Calculated properties

## freestanding anatase-phase (I41/amd) TiO2 nanosheet with (112) faces and 6 cation layers, each surface carrying 2 added H2O per 29 Å²
HSE06 on r²SCAN+rVV10 geometries results
remark: not checked against measurements; these methods wrongly put other TiO2 phases below rutile
E − E(bulk P42/mnm rutile + free H2O) at 0 K: -155.4 meV per cation
energy of the parent bulk crystal relative to bulk rutile (P42/mnm): -91.7 meV per cation